Calculations on CsInS$_{2}$ [C2/c] with DD-r2SCANH+SOC yield a calculated minimum direct energy gap of 4.635 eV.
With r²SCAN, we obtain for spinel MgV2O4 [Fd-3m] (+0.8% uniaxial strain along [001]) (remark: not the ground state; doubtful: the result may have an error that comes from the set-up or the analysis) a frequency of the lowest Γ-point optical mode (negative values denote imaginary frequencies) of -1409 cm^-1.
With HSE, we obtain for Hf$_{2}$Ru$_{3}$Zr [P4/mmm] (lattice parameters set to ZrTi$_{2}$Ru$_{3}$ values) a calculated band gap E$_{g}$ of 0.00 eV.
Calculations on AlO$_{6}$V$_{3}$ [R3] with r²SCAN (remark: not the ground state) yield a cell volume per atom of 9.6 Å³/atom.